Ce2Cu2O2TeS (Imma, no. 74) by SOGGA (remark: doubtful: it includes the strain energy of another functional's geometry) -> energy of mixing ΔE_mix (reference states: CeCuOTe and CeCuOS, both in space group P4/nmm) 24.52 meV atom⁻¹